Al2Pd3Mg (103) surface in P4/mmm, Pd-terminated, with MgPdAl2 beneath; DFT-r2SCAN; outer atoms move out from slab middle (Pd) -0.18 Å
Sr2Rh in Fm-3m, (111) surface, ending in Sr over Rh; DFT-r2SCAN; outer atoms move out from slab middle (Sr) 0.15 Å
silicon pyrophosphate (10-10) surface in P63/m, terminated by 2 O (out of P2O3), with P2O (out of P2O3) and 2 O beneath; DFT-r2SCAN; outer atoms move out from slab middle (O) 0.11 Å
CoScP (100) surface in Pnma, Sc-terminated, with Co beneath; DFT-r2SCAN; outer atoms move out from slab middle (Sc) -0.19 Å